Calculated properties

Q: What does ωB97M-V//ωB97X-D3(BJ) give for the gas-phase dissociation SiF3(OtBu)⁻ (in loosely held pieces) → SiF3⁻ + OtBu (remark: not checked against measurements)?
A: The D(0 K) is 3.15 eV.

Task: estimate the PBEsol ΔSCF on r²SCAN+rVV10 geometries result for an O atom (in a molecule with no bond to the surface; bonded to C; accepting 2 H bonds from O) of intact adsorbed acetic acid on α-Al2O3 (0001) (hydroxylated, bridging OH: 15.3 nm⁻²) (0.73 nm⁻² coverage).
Answer: O 1s core ionization energy (relative to the vacuum level of the surface with no adsorbate, calibrated using one experimental peak) 536.69 eV and O 1s core-level shift with respect to the substrate line 2.35 eV

Q: What does r²SCAN-D4//ωB97X-D3(BJ) give for the gas-phase dissociation RuOBr4 → RuBr4 + O (remark: not checked against measurements)?
A: The ΔE_diss(0 K) is 3.64 eV.

Task: estimate the r²SCAN+rVV10 result for monoclinic (P21/c) HfO2 with Ce on 6.25% of the cation sites (clamped to the polar phase's (001) plane at -2% biaxial strain, in its own lowest orientation, one quasi-random Hf30Ce2O64 cell) (remark: not checked against measurements).
Answer: relative energy (polar Pca2_1 film = 0) -17.7 meV per formula unit

Task: estimate the transition-state theory on r²SCAN+rVV10 result for the reaction Al-O + NH3 → Al-NH2 + H-O of one molecule with one Al-O bond in amorphous-phase HfAl2O5 (at a typical 1.82 Å bond making Al–O–Al angles of 98° and 132°, target Al bonded to 5 O, leaving O to 3 Al) (remark: not checked against measurements; a learned potential made the glass; other bonds change too; includes the molecule's move from another atom, where it may react more easily; the attacked bond doesn't fully break; no tunnelling or back reaction).
Answer: base-10 logarithm of the ZPE-inclusive rate prefactor in s⁻¹ at 25 °C 15.1, base-10 logarithm of the ZPE-inclusive rate prefactor in s⁻¹ at 400 °C 13.9 and base-10 logarithm of the ZPE-inclusive rate prefactor in s⁻¹ at 900 °C 13.5

Q: What does transition-state theory on optB88-vdW//r²SCAN+rVV10 give for the reaction HfCl4 → HfCl3* + Cl* at a full inhibitor layer of pyrrole (bound by pyrrole → C4H4N* + ½ H2; 4.7 per nm²) on clean W(110) surface (surface cell area 1.48 nm², p = 10 Pa) (remark: not checked against measurements; with estimated vibrations)?
A: The log10 of the forward rate constant from the adsorbed state (s⁻¹) at 250 °C is -2.5.

Task: estimate the r²SCAN on r²SCAN+rVV10 geometries result for a C atom (bonded to 3 H and N; one of 6 alike) of gaseous tris(dimethylamino)arsine (As(NMe2)3) (molecule in vacuo).
Answer: Bader effective charge of carbon in the ground state 0.43 e, Bader charge on C in the core-hole state, including the charge of the hole -0.74 e and initial-state C 1s CLS range over like atoms (max − min) 0.15 eV

Task: estimate the scalar-relativistic MP2 result for an isolated neutral Ni–Tl atom pair (lowest electronic state found, relative to the separated-atom limit) (remark: not checked against measurements).
Answer: interaction energy at a separation of 0.8 Å 479.2 eV and interaction energy at a separation of 0.9 Å 294.3 eV

Q: What does LC-ωPBE-D3(BJ)/SMD//B3LYP-D4 with no outer waters give for the aqueous equilibrium [La(H2O)9]³⁺ + Cl⁻ ⇌ [LaCl(H2O)7]²⁺ + 2 H2O (remark: the same calculation in ωB97M-V/SMD missed its lab check; the method's mean absolute error on like measurements is 8.8 log units)?
A: The log10 of the stability constant at 25 °C is 5.1.

Task: estimate the DFT-HSE06 result for Ir on Zr's site in ZrSiO4 (space group I41/amd).
Answer: ZPL (e⁻ capture at q = 0) 3.90 eV, relaxation energy for electron capture in charge state 0 0.80 eV, average phonon energy for electron capture in charge state 0 97 meV, lower limit of the Huang-Rhys parameter for electron capture at q = 0 8.3, classical ΔE_b for nonradiative electron capture at charge 0 3.00 eV and peak photon energy emitted if electron capture by the 0 charge state is radiative 3.10 eV

Q: What does HSE06 on r²SCAN geometries give for crystalline InGaZnO4 (R3m) at a substitutional Sn doping level of 3.1×10²¹/cm³ (Ga-site fraction 25%) (crystalline, Ga and Zn in distinct layers, ordered neutral dopants, lattice constants fixed at pristine r2SCAN values, SOC neglected) (remark: this method missed its lab check)?
A: The calculated E_g(charged) − E_g(neutral) for the undoped host with as many extra electrons in jellium is -0.244 eV, the optical gap widening in a charged cell of the undoped host with as many extra electrons and a uniform positive background is 1.878 eV, the conductivity effective mass of the undoped host with an equal electron concentration in jellium is 0.610 mₑ and the unscreened free-carrier plasma energy of the undoped crystal with as many electrons and a uniform neutralising background is 2.63 eV.

Q: What does vdW-DF2 give for tBuCOOH adsorbed on TiN(111), with a full layer of NH in the places of the next N (undissociated, 1.08 molecules/nm²) (remark: not checked against measurements; an idealized termination)?
A: The E_slab+ads − E_slab − E_ads,free is -0.48 eV.

Q: What does HSE06 on r²SCAN geometries give for an In atom (bonded to 6 O; 3.42 Å from the defect) at an O vacancy holding two H (charge 0; as two H on metals; the missing O was bonded to 2 In and 2 Zn; nearest metals Zn at 2.1 Å, Zn at 2.2 Å, In at 2.2 Å, In at 2.5 Å and Zn at 3.5 Å) in a-In–Ga–Zn–O with cation ratio In:Ga:Zn = 1:1:2 (remark: such values missed their lab check, which had only other elements; a learned potential made the glass)?
A: The QCC C_Q for In-115 is -129 MHz.

Task: estimate the a collision-limit estimate on ωB97M(2)//PBE0-D3(BJ) with Lindemann falloff result for the gas-phase reaction NbBr4 → NbBr3 + Br (remark: not checked against measurements).
Answer: log10 of the upper limit to the rate constant in s⁻¹ at 300 °C in 100 Pa of N2 -14.6

Task: estimate the ωB97M-V/C-PCM//B3LYP-D4 result for the wet-etch step in which aqueous H3PO4 breaks the In-N bond of [In(OH)3-NH2]⁻ (model cluster for InN at high pH) (3 additional explicit waters, etchant concentration 1 mol/L, via initial coordination of the entering group to the metal) (remark: this method missed its lab check; includes the metal's uptake of water; the metal may hold too few waters).
Answer: free energy of the pre-reaction complex with respect to the isolated reactants at 25 °C -118.2 kJ mol⁻¹, ΔG‡(TS1) vs. separated reactants (In–O formation, 25 °C) -111.9 kJ mol⁻¹, Gibbs energy with respect to the infinitely separated reactants of the intermediate with the bond intact and a new group other than water coordinated to the metal at 25 °C -142.4 kJ mol⁻¹, ΔG(isolated reactants → transition state 2) for cleavage of the In–N bond at 25 °C -93.1 kJ mol⁻¹ and G(product complex) − G(separated reactants) at 25 °C -109.6 kJ mol⁻¹

Q: What does r²SCAN on r²SCAN+rVV10 geometries give for a C atom (bonded to H, N and 2 C; C-N 1.45 Å, C-C 1.52 to 1.53 Å) of gaseous N,N'-diisopropylacetamidine (HiPr-amd) (molecule in vacuo)?
A: The Bader effective charge of carbon in the ground state is 0.44 e and the Bader charge on C in the core-hole state, including the charge of the hole is -0.71 e.

Task: estimate the r²SCAN+rVV10 result for polar orthorhombic (Pca21) Hf0.5Zr0.5O2 with Te on 6.25% of the cation sites (stress-free, one quasi-random Hf15Zr15Te2O64 cell).
Answer: Born effective charge Z* of Te (average) 5.49 e, Born effective charge Z* of Hf (average) 5.28 e, Born effective charge Z* of Zr (average) 5.35 e and Born effective charge Z* of O (average) -2.66 e

Task: estimate the DFT-r2SCAN result for Al-terminated L12 Al3Sc(100) roughened by 0.5 monolayer of its own atoms on random lattice sites (sample-averaged (N = 2), 134 Å² surface area per cell) (remark: not checked against measurements).
Answer: share of surface-reflected electrons that conserve k∥ 0.33 and interband reflection probability of electrons 0.35

Q: What does optB88-vdW//rev-vdW-DF2 give for the reaction Al(C2H5)2F* → Al(C2H5)F* + C2H5* on Al/Ni-terminated NiAl(110) (remark: the same calculation in rev-vdW-DF2 missed its lab check)?
A: The barrier height from the adsorbed reactant to the transition state is 0.28 eV and the E_a,app (from the gas-phase reactant) is -1.30 eV.

Q: What does LAK on r²SCAN geometries give for an H atom (neighbours Zn at 1.59 Å (which has 3 O), In at 2.08 Å (5 O); nearest O at 2.71 and 2.75 Å) at an O vacancy holding two H (charge 0; as two H on metals; the missing O was bonded to 2 In and 2 Zn; nearest metals Zn at 1.8 Å, Zn at 2.0 Å, In at 2.2 Å, Ga at 3.4 Å and Ga at 3.5 Å) in amorphous InGaZnO4 cooled from the melt at 270 K/ps (remark: such values missed their lab check, which had only other elements; a learned potential made the glass; includes a lasting rearrangement of the glass)?
A: The ²H quadrupole coupling constant C_Q is 0.065 MHz and the EFG tensor asymmetry is 0.23.

Task: estimate the B2GP-PLYP-D3(BJ)//ωB97X-D3(BJ) result for neutral loss of NH2 on electron ionization of gaseous MoCl(NH2) (products: MoCl⁺ + NH2 + 2 e⁻) (remark: not checked against measurements).
Answer: thermochemical onset at 0 K 11.46 eV

Task: estimate the HSE06 on r²SCAN geometries result for the inclusion of four cubically stacked layers on (0001) in BeO (space group P63mc) (both faces together) (remark: not checked against measurements).
Answer: fault energy per unit area 178 mJ/m²

Q: What does ωB97M-V//r²SCAN+rVV10 give for SiH2 on amorphous HfO2 with 6.7 OH/nm² (coverage 0.84 per nm², reacted: SiOH3 (with OH from the surface, on O)) (remark: not checked against measurements; one small patch, and a learned potential made the glass; other products may be lower)?
A: The adsorption energy with surface reaction, referenced to the gas-phase molecule (exothermic negative) is -0.61 eV.

Task: estimate the PBEsol at r²SCAN's lattice result for an interstitial H atom adjacent to substitutional P on the Si site in orthorhombic disilicon dinitride oxide (Si2N2O) (space group Cmc2_1, #36) (charge -2, C1 symmetry, local vibrational mode: the highest of 2, mainly a stretch of N-H) (remark: may depend on the cell's size and k-points; rough, as the stretch pulls hard on its neighbours).
Answer: harmonic wavenumber ν̃ 1881 cm^-1